compound  symmetry  case  theory  remark  result
Au7Cu2  P-62m  -  GGA-PBEsol  doubtful  density of electronic states g(E) within roughly 0.4 eV on either side of the Fermi level 0.317 states/eV per atom
Mg2Pb2SnSe2Te3  #44  -  B1WC  doubtful: it includes the strain energy of another functional's geometry  ΔH_mix relative to Pb3Mg2Se2Te3 (Immm) and Sn3Mg2Se2Te3 (Immm) 0.855 meV/atom
Ti4GeC2Bi  P-6m2  neutral Ti-on-Bi antisite, 32-atom cell  HSEsol  -  density of electronic states g(E) within roughly 0.4 eV on either side of the Fermi level 0.432 states/eV per atom
Ba2SeTe(010) surface  #59  16.9 Å thin film  GGA-PBEsol  -  VBM depth below vacuum 4.20 eV
MoWNb2C4(11-20) surface  #156  7.4 Å thin film  r2SCAN+SOC  -  electron work function 4.02 eV
Cd2Zn2RhY  #44  -  SOGGA  -  highest phonon frequency at q = 0 for the cell used in the calculation 295.5 cm^-1
monoclinic Y2O3  C2/m  Cd substituting for Y (site 1 of 3), 1 in 18  r2SCAN+rVV10  -  substitution energy E_sub 8.48 eV
CuRh2Si  #225  Ru at the Rh position (Ru_Rh), 1 of 16 replaced  HSE06  -  substitution energy E_sub 0.90 eV
Al2Sr3As4  #15  Ga at the Al position (Ga_Al), 1 of 8 replaced  r²SCAN  -  substitution energy E_sub 0.52 eV
Sc5Y3N8  #8  C at the N position (C_N) (site 4 of 8), 1 of 16 replaced  PET-MAD-S 1.6 (machine-learned potential)  -  substitution energy E_sub 3.82 eV
Rb2TlAs  Amm2  -  M06  -  calculated band-gap energy 1.19 eV
Fr3OI  #194  -  BEEF-vdW  -  calculated largest gap near EF 1.428 eV; calculated HOMO-LUMO gap 1.428 eV